CaFCl (P4/nmm, No. 129)
functional: LDA
theoretical smallest direct gap: 5.334 eV

tetragonal WO₃ (P4/nmm, No. 129)
functional: PBEsol
theoretical smallest direct gap: 0.542 eV
experiment: WO3 (P21/c): smallest direct gap 3.5 eV (direct optical gap, photoelectrochemical)

Sn2GeSeTe2 (P3m1), +1.5% shear strain between [1-100] and [0001]
functional: PBE0@PBE
theoretical smallest direct gap: 1.004 eV

LiZnAlF₆ (P312, No. 149)
functional: HSE06@PBE
theoretical smallest direct gap: 8.575 eV

TeO₃ (R3̄c, No. 167)
functional: GW (G0W0@PBEsol)
theoretical smallest direct gap: 2.459 eV

pyrochlore Y₂Zr₂O₇, (001) in-plane biaxial strain of -1.6%
functional: PBE0@PBE
theoretical smallest direct gap: 5.251 eV

wurtzite AlN (P6₃mc, No. 186)
functional: GW (G0W0@LDA)
theoretical smallest direct gap: 6.044 eV
experiment: band gap 6.28 eV

Sn₂SiGeO₈ (Immm, No. 71), (001) in-plane biaxial strain of -1.5%
functional: PBEsol
theoretical smallest direct gap: 1.810 eV

ordered Sn₁.₅Ge₁.₅N₄ (Imm2, No. 44)
functional: HSE06@PBE
theoretical smallest direct gap: 1.589 eV

MgCl₂, two-dimensional (2D) nanosheet
functional: HSE06
theoretical smallest direct gap: 7.303 eV

PbZnI₄ (P3m1, No. 156), (0001) in-plane biaxial strain of +2.4%, no out-of-plane cell relaxation
functional: HSE06@PBE
theoretical smallest direct gap: 2.510 eV

rock-salt LiH
functional: GLLB-SC
theoretical smallest direct gap: 6.356 eV